Compound, Symmetry, System, Theory, Remark, Result
ZrCoCu4, F-43m, "neutral Co vacancy, 24-atom cell", PBEsol, doubtful, net spin magnetization integrated over the cell 1.385 μ_B
ScAl2B3N6, Cm, "neutral vacancy on the boron sublattice (site 2 of 3), periodic cell with 36 atoms", r2SCAN, -, net spin magnetization integrated over the cell 1 μ_B; maximum local spin moment 0.419 μ_B
indium gallium phosphide (In2GaP3), P-4m2, "neutral vacancy on the gallium sublattice, periodic cell with 24 atoms", HSE06, doubtful, net spin magnetization integrated over the cell 0.250 μ_B; maximum local spin moment 0.124 μ_B
rock-salt CaO, Fm-3m, "Sc substituting for Ca, 12.5% Sc", mBJ, "doubtful: the moment doesn't fit the electron count, so bands are partly filled on this k-mesh", net spin magnetization integrated over the cell 0.511 μ_B; maximum local spin moment 0.226 μ_B
Zn3Al2Se6, R3, "Sn substituting for Al (site 1 of 2), 1 in 8", BEEF-vdW, -, net spin magnetization integrated over the cell 0.998 μ_B; maximum local spin moment 0.178 μ_B
Cu3P2O8, R3, "neutral vacancy on the oxygen sublattice (2-fold site), periodic cell with 26 atoms", r²SCAN+rVV10, not the ground state, net spin magnetization integrated over the cell 6 μ_B; maximum local spin moment 0.700 μ_B
ZnTe, P6422, "Ti substituting for Zn, 1 in 12", r2SCAN, -, net spin magnetization integrated over the cell 2 μ_B; maximum local spin moment 1.630 μ_B
Sn3PO4F3, P1, "substitutional hydrogen impurity at the oxygen site (1-fold site), 1 out of 12", PBEsol, -, net spin magnetization integrated over the cell 1 μ_B; maximum local spin moment 0.041 μ_B
Mg2Zn4SSe5, P3m1, "substitutional aluminum impurity at the zinc site (site 4 of 4), doped with 25% aluminum", r2SCAN, doubtful, net spin magnetization integrated over the cell 0.421 μ_B; maximum local spin moment 0.131 μ_B
sodium cobalt oxide (Na3CoO2), P42/mnm, "substitutional lithium impurity at the sodium site (11-fold site), 1 out of 24", r²SCAN+rVV10, -, net spin magnetization integrated over the cell 16 μ_B; maximum local spin moment 1.766 μ_B
BaZrO3, I4/mcm, "C substituting for O (6-fold site), 16.7% C", r2SCAN, -, net spin magnetization integrated over the cell 2 μ_B
strontium digermanide (SrGe2), Pnma, "neutral vacancy on the germanium sublattice (site 2 of 3), periodic cell with 24 atoms", r²SCAN+D3(BJ)-ATM, -, net spin magnetization integrated over the cell 2 μ_B; maximum local spin moment 0.167 μ_B
H2MnP2O7, C2/c, "Au substituting for Mn, 1 in 4", LDA+U, "doubtful: the moment doesn't fit the electron count, so bands are partly filled on this k-mesh", net spin magnetization integrated over the cell 14.31 μ_B; maximum local spin moment 4.590 μ_B
HAlSO5, C2/c, "substitutional germanium impurity at the aluminum site, 1 out of 4", TM, -, net spin magnetization integrated over the cell 1 μ_B; maximum local spin moment 0.389 μ_B
W2SSeTe2, P3m1, "substitutional antimony impurity at the tellurium site (site 1 of 2), doped with 25% antimony", rev-vdW-DF2, doubtful, net spin magnetization integrated over the cell 0.217 μ_B; maximum local spin moment 0.103 μ_B
Al5P4Sb, I-4, "Sn substituting for P, 1 in 16", PBEsol, -, net spin magnetization integrated over the cell 0.994 μ_B; maximum local spin moment 0.135 μ_B
MnHg3Se4, P-43m, "Fe substituting for Mn, 1 in 4", HSE06, -, net spin magnetization integrated over the cell 19.03 μ_B; maximum local spin moment 4.478 μ_B
tin aluminum oxide (SnAl2O4), Ama2, "neutral antisite tin on the aluminum sublattice, periodic cell with 42 atoms", PBEsol, -, net spin magnetization integrated over the cell 1 μ_B; maximum local spin moment 0.165 μ_B
KNa2SbCl6, R3, "neutral Cl interstitial, 30-atom cell", PBEsol, doubtful, net spin magnetization integrated over the cell 0.500 μ_B; maximum local spin moment 0.090 μ_B
barium nickelate (BaNiO3), P63mc, "substitutional arsenic impurity at the nickel site, 1 out of 6", r2SCAN, -, net spin magnetization integrated over the cell 1 μ_B; maximum local spin moment 0.478 μ_B
ordered SnS1.5Se0.5, -, "substitutional bismuth impurity at the selenium site in a sheet, 1 out of 6", r2SCAN, -, net spin magnetization integrated over the cell 1 μ_B; maximum local spin moment 0.304 μ_B
strontium orthostannate (Sr2SnO4), P42/ncm, "substitutional germanium impurity at the oxygen site (site 1 of 3), 1 out of 16", WC, doubtful, net spin magnetization integrated over the cell 0.375 μ_B; maximum local spin moment 0.312 μ_B
zirconium titanium oxide (ZrTi2O6), C2, "neutral vacancy on the zirconium sublattice, periodic cell with 36 atoms", MS-B86bl, -, net spin magnetization integrated over the cell 2 μ_B; maximum local spin moment 0.420 μ_B
lead cadmium tin selenide (Pb2Cd2SnSe5), C2/m, "neutral antisite tin on the selenium sublattice (next to 6 Pb), periodic cell with 30 atoms", LDA, "doubtful: the moment doesn't fit the electron count, so bands are partly filled on this k-mesh", net spin magnetization integrated over the cell 0.668 μ_B; maximum local spin moment 0.111 μ_B
Al2B4PAs5, Cm, "neutral vacancy on the aluminum sublattice (next to 2 As and 2 P), periodic cell with 36 atoms", HSE06, doubtful, net spin magnetization integrated over the cell 0.000 μ_B; maximum local spin moment 0.000 μ_B
In6Ga2Te3Se5, P3m1, "neutral vacancy on the indium sublattice (site 3 of 6), periodic cell with 48 atoms", HISS, doubtful, net spin magnetization integrated over the cell 1 μ_B
InN, F-43m, "Pd substituting for In, 1 in 16", PBEsol+SOC, "doubtful: the moment doesn't fit the electron count, so bands are partly filled on this k-mesh", net spin magnetization integrated over the cell 2.886 μ_B; maximum local spin moment 1.156 μ_B; maximum on-site orbital magnetic moment (absolute value) 0.144 μ_B
indium gallium aluminum phosphide (InGaAl4P6), P3m1, "neutral vacancy on the phosphorus sublattice (site 6 of 6), periodic cell with 36 atoms", TASK, doubtful, net spin magnetization integrated over the cell 1 μ_B
orthorhombic perovskite cadmium metastannate, -, "substitutional gallium impurity at the tin site, 1 out of 8", r2SCAN, -, net spin magnetization integrated over the cell 0.998 μ_B; maximum local spin moment 0.126 μ_B
ε-InSe, P-6m2, "Cr substituting for Se (site 1 of 2), 1 in 16", rVV10, -, net spin magnetization integrated over the cell 4 μ_B; maximum local spin moment 3.864 μ_B
manganese iron silicide (MnFeSi), P3m1, "neutral antisite silicon on the manganese sublattice (14-fold site), periodic cell with 36 atoms", MS1, "not the ground state; doubtful: the moment doesn't fit the electron count, so bands are partly filled on this k-mesh", net spin magnetization integrated over the cell 10.32 μ_B; maximum local spin moment 2.185 μ_B
β-Y2Si2O7, C2/m, "Ta substituting for Y, 1 in 6", r2SCAN, -, net spin magnetization integrated over the cell 2 μ_B; maximum local spin moment 1.025 μ_B